| compound | case | functional | enthalpy of mixing from the two-dimensional end members Mo2S3Te and Mo2Se3Te of the same structure type [meV atom⁻¹] |
|---|---|---|---|
| Mo2Se2STe | sheet | DFT-LDA | 1.279 |